First-principles data

1. cubic trinickel aluminide (#221), randomly placed Al vacancies, 2.9 per 100 lattice sites, i.e. 12% of the Al sublattice, ferromagnetic initialization: r2SCAN on PBEsol geometries (remark: any ferromagnetism of this host is weak, and may not be real; this functional tends to overestimate metals' moments) mean absolute value of the on-site magnetic moments m_i 0.30 μ_B, largest local magnetic moment magnitude 0.68 μ_B
2. NiAl (Pm-3m), randomly placed Nb atoms on Al sites, 11.8 per 100 lattice sites, or 24% of the Al sites, begun with parallel moments: LDA on PBEsol geometries mean absolute value of the on-site magnetic moments m_i 0.00 μ_B, largest local magnetic moment magnitude 0.00 μ_B
3. orthorhombic dicobalt silicide (#62), randomly placed Co atoms on Si sites, 6.2 per 100 lattice sites, i.e. 19% of the Si sublattice, ferromagnetic initialization: DFT-PBEsol (remark: any ferromagnetism of this host is weak, and may not be real) mean absolute value of the on-site magnetic moments m_i 0.54 μ_B, largest local magnetic moment magnitude 1.74 μ_B
4. cubic cobalt aluminide (#221), antisite disorder, long-range order parameter S = 0.51 (S = 1 fully ordered, S = 0 fully random), ferromagnetic starting moments: DFT-PBEsol (remark: a cell changed shape, which a film might not allow) mean absolute value of the on-site magnetic moments m_i 0.30 μ_B, largest local magnetic moment magnitude 1.67 μ_B